Computed values

compound & functional & remark & result \\
\hline
grain-boundary diffusion of Pd along the (11-22)[1-100] symmetric tilt boundary of hcp Ru & r2SCAN meta-GGA & this method missed its lab check & Arrhenius activation energy for diffusion along [1-100], including any point-defect formation term 4.22 eV; Arrhenius activation energy for diffusion along [11-2-3], including any point-defect formation term 3.45 eV; activation energy in the easiest direction minus the bulk value -1.52 eV; activation energy in the easiest direction minus the bulk value, plus the segregation energy -1.77 eV \\
lattice diffusion of Mn in Cu & RPBE+D4 & the same calculation in r2SCAN missed its lab check & sum of migration energy and any defect formation energy 2.47 eV \\
lattice diffusion of Se in Rh & RPBE & the same calculation in r2SCAN missed its lab check & sum of migration energy and any defect formation energy 2.49 eV \\
H diffusion along the Σ17 (530)[001] symmetric tilt grain boundary in bcc Mo & RPBE & the same calculation in r2SCAN missed its lab check & Arrhenius activation energy for diffusion along [001], including any point-defect formation term 0.28 eV; Arrhenius activation energy for diffusion along [3-50], including any point-defect formation term 0.68 eV; activation energy in the easiest direction minus the bulk value 0.12 eV; activation energy in the easiest direction minus the bulk value, plus the segregation energy -0.64 eV \\
Mo diffusion in bulk Ir & RPBE & the same calculation in r2SCAN missed its lab check & sum of migration energy and any defect formation energy 4.38 eV \\